HgCd3S4 [R3m] was studied in GAM, where its calculated lowest direct bandgap equals 0.758 eV.
Nb2SbO7F [Cmmm] (-1.5% biaxial strain in the (001) plane) was studied in HSE, where its calculated lowest direct bandgap equals 4.079 eV, its hole effective mass m_h* harmonically averaged over directions equals 1.995 m_0, its total energy per atom referenced to zero strain equals 11.33 meV atom⁻¹ and its average in-plane stress (tensile positive) equals -10.06 GPa.